GGA-PBEsol run on wurtzite AlN in P63mc, (10-10) surface, 10.8 Å film finished: ionization potential = 5.7 eV [experiment: AlN (P63mc): ionisation energy 9.5 eV (air-exposed epitaxial film, unchanged after sputter and anneal, synchrotron ARUPS)]